Calculated properties

clean Rh(111) surface, surface Rh atom (bonded to H and 9 Rh; level with the adsorbate-free surface's top heavy atom; one of 4 alike) beside reacted Si2H6 (split into H2Si2 (on Rh) and 4 × H (on Rh)), θ = 1.01 nm⁻² by RPBE ΔSCF on r²SCAN+rVV10 geometries (remark: its lab check passed, but had no case like this; other products may be lower) -> Rh 3d5/2 XPS peak position on a Fermi-referenced binding-energy scale calibrated with one measured line 306.77 eV, Rh 3d5/2 relative binding energy (substrate line set to zero) -0.45 eV